LDA gives SnAs$_{4}$Se$_{7}$ [P$\bar{3}$m1] (fixed SnSb$_{4}$Se$_{7}$ cell) a theoretical energy band gap of 0.0 eV.
PBEsol+DMFT gives Fe3Co3Pd2 [P4mm] a theoretical energy band gap of 0.0 eV.
GGA-PBEsol gives Hf2V3Co [R-3m] (at 15 GPa) a theoretical energy band gap of 0.0 eV.
r²SCAN gives B-tantalum pentoxide [C2/c] (-3% strain applied along the [100] axis) a theoretical energy band gap of 3.8 eV. Experimentally, unstrained Ta2O5 (phase not stated) has a band gap of 3.9 eV.